Relaxed structures from a DFT study of the aqueous cleavage of the Ge-Ge bond of Ge(GeH3)(OH)2-GeH3 (a cluster model of germanium) by water; 2 further explicit waters

They can include metastable forms and fragments. Learned potentials proposed many of the starting structures.

The reactants' complex (3 Ge, 14 H and 5 O atoms, singlet), relaxed in B3LYP-D4 in a continuum of water:
22
pbc="F F F"
O -0.336 1.263 0.467
Ge 0.719 -0.175 0.072
O 1.163 0.048 -1.704
Ge -0.619 -2.219 0.061
Ge 2.703 0.1 1.471
O -0.322 1.849 3.157
O -2.665 0.867 -0.945
O -1.13 0.377 -3.167
H -1.223 1.168 0.036
H 1.819 0.751 -1.836
H -1.578 -2.194 1.264
H -1.427 -2.302 -1.247
H 0.31 -3.442 0.17
H 3.731 -0.986 1.11
H 3.309 1.495 1.229
H 2.295 -0.042 2.948
H -0.356 1.642 2.191
H 0.442 1.347 3.478
H -2.192 0.638 -1.785
H -3.069 0.037 -0.651
H -0.263 0.244 -2.709
H -1.312 -0.466 -3.609

The products' complex (3 Ge, 14 H and 5 O atoms, singlet), relaxed in B3LYP-D4 in a continuum of water:
22
pbc="F F F"
O -0.335 0.198 1.533
Ge 0.276 -1.098 0.396
O -0.805 -2.469 0.771
Ge 0.339 -0.327 -1.92
Ge 2.98 2.095 0.153
O -2.903 0.766 0.66
O -3.279 -1.805 -0.22
O 1.804 -1.739 1.106
H 0.194 1.011 1.457
H -1.717 -2.311 0.414
H 0.447 1.203 -1.901
H -0.968 -0.778 -2.589
H 1.556 -0.957 -2.613
H 1.632 2.392 0.834
H 3.122 2.983 -1.096
H 4.126 2.395 1.136
H -1.982 0.651 0.998
H -2.823 1.4 -0.069
H -3.237 -0.86 0.071
H -4.023 -2.188 0.27
H 3.031 0.616 -0.266
H 2.564 -1.18 0.875

An intermediate (3 Ge, 14 H and 5 O atoms, singlet), relaxed in B3LYP-D4 in a continuum of water:
22
pbc="F F F"
O 0.393 0.988 -1.866
Ge 0.936 1.21 -0.142
O -0.597 1.174 0.772
Ge 2.328 3.17 0.264
Ge -2.484 -1.647 1.877
O -0.724 -1.427 -2.411
O 1.678 -0.394 0.334
O -0.036 -2.294 -0.102
H 1.058 1.287 -2.508
H -0.975 0.276 0.884
H 3.551 3.038 -0.652
H 2.72 3.144 1.746
H 1.486 4.403 -0.086
H -3.148 -0.259 2.274
H -2.385 -2.225 3.354
H -3.834 -2.382 1.476
H -1.685 -1.323 -2.504
H -0.366 -0.508 -2.302
H 0.704 -1.627 0.108
H 2.568 -0.528 -0.034
H -0.822 -2.056 0.558
H -0.366 -2.019 -1.04
